Within r²SCAN, Tb₂Ni₂Al (Immm, #71) is found to have an interband ε2 (3 eV) of 11 and an interband ε2 (5 eV) of 5.8.

Within r²SCAN, DyIr₂Si₂ (I4/mmm, #139) is found to have an interband ε2 (3 eV) of 12 and an interband ε2 (5 eV) of 8.9.